* a single Cu adatom at a B step (with a triangular microfacet) of Zr(0001): PBEsol nearest-neighbor Zr distance at the step foot 2.60 Å, absolute Hirshfeld spin magnetic moment at the base of the step 0.00 μ_B